First-principles data

crystal, space group, method, valley splitting of the valence edge in r2SCAN [meV]
cubic KNa2Sb, #225, r²SCAN with spin-orbit coupling, 0.000
orthorhombic LiSrSb, #62, r²SCAN with spin-orbit coupling, 0.000
fluorite-type HgF2, -, r²SCAN with spin-orbit coupling, 0.000
KGeI3, Cc, r²SCAN with spin-orbit coupling, 10
antiperovskite Mg3AsN, Pm-3m, r²SCAN with spin-orbit coupling, 0.000
orthorhombic Os3GaSiP, #19, r²SCAN with spin-orbit coupling, 316
trigonal CsTl3Te2, #156, r²SCAN with spin-orbit coupling, 0.000
cubic NaLi2Sb, #225, r²SCAN with spin-orbit coupling, 0.000